First-principles data

At the r2SCAN with HSE06 band edges level, Ge_B in PbB4O7 (Pmn2_1, No. 31) (4b position, fractional coordinates 0.12, 0.67, 0.49, optimal growth conditions for forming the defect) (remark: further charges may be stable) shows an energy of formation for net charge +1 with the electron chemical potential at the VBM of -1.09 eV.

At the r2SCAN with HSE06 band edges level, Nb on Hf's site in Ba2HfTiO6 (P4mm) (in the growth that favours it most) shows an energy of formation for net charge +1 with the electron chemical potential at the VBM of -3.23 eV, an energy of formation for net charge 0 with the electron chemical potential at the VBM of 0.40 eV and an energy of formation for net charge -1 with the electron chemical potential at the VBM of 4.25 eV.

According to r2SCAN with HSE06 band edges, Ca_La in cubic La2O3 (Ia-3, No. 206) (24d (0.28, 0, 0.25), at the defect's most favourable chemical potentials) (remark: further charges may be stable) has an energy of formation for net charge +1 with the electron chemical potential at the VBM of 0.77 eV.

According to r2SCAN with HSE06 band edges, Co_Hf in SrHfO3 (Pnma, No. 62) (under the most favorable growth conditions for the defect) has an energy of formation for net charge +3 with the electron chemical potential at the VBM of -0.73 eV, an energy of formation for net charge +2 with the electron chemical potential at the VBM of -0.73 eV, an energy of formation for net charge +1 with the electron chemical potential at the VBM of -0.01 eV, an energy of formation for net charge 0 with the electron chemical potential at the VBM of 1.23 eV, an energy of formation for net charge -1 with the electron chemical potential at the VBM of 3.11 eV and an energy of formation for net charge -2 with the electron chemical potential at the VBM of 6.16 eV.

At the r2SCAN with HSE06 band edges level, Nb on Zr's site in Sr6ZrO8 (Fm-3m) (in the growth that favours it most) (remark: further charges may be stable) shows an energy of formation for net charge +1 with the electron chemical potential at the VBM of -3.92 eV, an energy of formation for net charge 0 with the electron chemical potential at the VBM of 0.68 eV, an energy of formation for net charge -1 with the electron chemical potential at the VBM of 5.74 eV and an energy of formation for net charge -2 with the electron chemical potential at the VBM of 11.07 eV.

According to r2SCAN with HSE06 band edges, Nb on Ti's site in PdTiO4 (I41md) (in equilibrium with the phases into which the crystal would decompose) (remark: further charges may be stable) has an energy of formation for net charge +1 with the electron chemical potential at the VBM of -1.30 eV.

According to r2SCAN with HSE06 band edges, S_F in BaZn(BO3)F (P-6, No. 174) (under the most favorable growth conditions for the defect) has an energy of formation for net charge +2 with the electron chemical potential at the VBM of -0.51 eV and an energy of formation for net charge +1 with the electron chemical potential at the VBM of 0.23 eV.

According to r2SCAN+rVV10 with HSE06 band edges, Te_Bi in Ba4Bi2O (I4mm, No. 107) (lattice site 2a (0 0 0.53), growth environment most favourable for its incorporation) (remark: further charges may be stable) has an energy of formation for net charge +1 with the electron chemical potential at the VBM of -0.93 eV and an energy of formation for net charge 0 with the electron chemical potential at the VBM of 0.13 eV.